Simulation summary

crystal & symmetry & method & result \\
\hline
CuRhVS4 & Imma & DFT (r2SCAN) & electric field gradient V$_{zz}$ at V -3.38 ×10²¹ V/m²; V quadrupolar asymmetry parameter η$_Q$ 0.52; V quadrupolar coupling constant C$_Q$ (absolute value) 4.25 MHz; highest nuclear quadrupole resonance frequency of vanadium 0.884 MHz \\
Hf$_2$SnB & No. 166 & DFT (r2SCAN) & electric field gradient V$_{zz}$ at B 0.08 ×10²¹ V/m²; B quadrupolar asymmetry parameter η$_Q$ 0.00; B quadrupolar coupling constant C$_Q$ (absolute value) 0.078 MHz; highest nuclear quadrupole resonance frequency of boron 0.039 MHz \\
Y$_2$Mg$_3$Au$_2$ & No. 12 & DFT (r2SCAN) & electric field gradient V$_{zz}$ at Y 3.07 ×10²¹ V/m²; Y quadrupolar asymmetry parameter η$_Q$ 0.69 \\
CaMg$_3$Rh$_4$ & No. 123 & DFT (r2SCAN) & electric field gradient V$_{zz}$ at Ca -0.01 ×10²¹ V/m²; electric field gradient V$_{zz}$ at Rh -1.77 ×10²¹ V/m²; Rh quadrupolar asymmetry parameter η$_Q$ 0.50 \\